crystal & theory & remark & result & experimental value \\
\hline
amorphous SiO2/largely crystalline HfO2 with an oxide layer of 50% Po and 50% Y, at 3.6×10¹⁴ cations/cm² & r2SCAN with HSE06's opening & a learned potential made the glass; this method failed its lab check & computed slab gap 4.130 eV & - \\
cubic Ge(111) with a cubic CaF2(111) overlayer & r2SCAN+rVV10 & - & shortest distance across 3.33 Å & - \\
cubic HfN(100) with a tetragonal Ti5Si4(001) overlayer & r2SCAN+rVV10 & - & work of separation 2.39 J/m²; shortest distance across 2.05 Å; contact potential 1.49 eV & - \\
monoclinic Mg3P2O8(011) covered by hexagonal LiPd(0001) & r2SCAN+rVV10 with HSE06 band edges & this method failed a lab check: a barrier's change between two metals on one substrate & electron barrier 1.62 eV; hole barrier 5.63 eV & - \\
V3Si on AlGaN2(10-10) & r2SCAN & - & interface energy 1.98 J/m² & - \\
cubic BAs(110) with a tetragonal AgInSe2(110) overlayer & r2SCAN+rVV10 & - & work of separation 0.87 J/m²; shortest distance across 2.06 Å; interface dipole -0.09 eV & - \\
In/Ge(001) Schottky junction & r2SCAN with HSE06 band edges & - & electron barrier 0.75 eV; hole barrier -0.10 eV & In on Ge: Schottky barrier for electrons = 0.64 eV (300 K, n-type) \\
single-layer α-In2Se3 (tetrahedral In down) on an Ir(100) electrode & r2SCAN+rVV10 with HSE06 band edges & the sheet didn't stay whole; this method failed a lab check: a barrier's change between two contacts, against spectra & electron barrier 0.11 eV; hole barrier 1.427 eV & - \\